Calculated properties

[r2SCAN+rVV10] monoclinic BiSbTe3 [P2/m], cobalt-for-bismuth substitution (CoBi), an ordered alloy: Q_Bader(Co), q = -1 = 0.63 e, Q_Bader(Co), q = -2 = 0.42 e
[r2SCAN] t-ZrO2, cobalt-for-zirconium substitution (CoZr) (remark: this charge state isn't settled): Q_Bader(Co), q = -2 = 1.38 e, Q_Bader(Co), q = -4 = 0.51 e, Q_Bader(Co), q = -5 = 0.17 e
[r2SCAN+rVV10] Co(0001) with an adatom, added Co atom (originally bonded to 3 Co) carrying 1 hfac, 1.31 nm² cell (remark: a state may be metastable): net Bader charge on the Co atom = 0.62 e, total ligand charge by Bader partitioning = -1.73 e, Δz of the Co atom (positive outward) = 0.08 angstrom, smallest bond length linking the cobalt atom to the surface = 2.30 angstrom, remaining surface coordination of the Co atom, ligands excluded = 4